DFT results

formula & theory & remark & result \\
\hline
rhombohedral NaNO3(0001) contacted by cubic CoSi2(111) & r2SCAN+rVV10 with HSE06 band edges & this method failed a lab check: a barrier's change between two metals on one substrate & electron barrier 1.55 eV; hole barrier 3.58 eV \\
Si(100)/ZrSi interface & r2SCAN with HSE06 band edges & this method failed a lab check: a barrier's change on adding atoms & electron barrier 0.437 eV; hole barrier 0.682 eV \\
Im-3m Na(100) on Pm-3m BaZrO3(100) & r2SCAN+rVV10 with HSE06 band edges & this method failed a lab check: a barrier's change between two metals on one substrate & electron barrier 0.153 eV; hole barrier 4.53 eV \\
Pd(111) on CaZrO3(001) (orthorhombic perovskite structure) & r2SCAN+rVV10 with HSE06 band edges & - & electron barrier 2.52 eV \\
tetragonal BaO2(110) contacted by hexagonal NiSb(0001), lattice match 4 & r2SCAN+rVV10 with HSE06 band edges & this method failed a lab check: a barrier's change between two metals on one substrate & electron barrier 0.775 eV; hole barrier 3.08 eV \\
rhombohedral Al2O3(01-12) contacted by D8m W5Si3(110), lattice match 2 & r2SCAN+rVV10 with HSE06 band edges & this method failed a lab check: a barrier's change between two metals on one substrate & electron barrier 3.68 eV; hole barrier 4.52 eV \\
orthorhombic antiperovskite Ba3GeO(010) contacted by cubic VH2(111) & r2SCAN+rVV10 with HSE06 band edges & this method failed a lab check: a barrier's change between two metals on one substrate & electron barrier 0.650 eV; hole barrier -0.0695 eV \\
orthorhombic MgTe2O5(110) contacted by rock-salt NbN(100) & r2SCAN+rVV10 with HSE06 band edges & this method failed a lab check: a barrier's change between two metals on one substrate & electron barrier 1.66 eV; hole barrier 1.61 eV \\